Task: estimate the MACE-MPA-0 (machine-learned potential) result for Cd3 Li1 (Pm-3m).
Answer: formation energy -0.17 eV/atom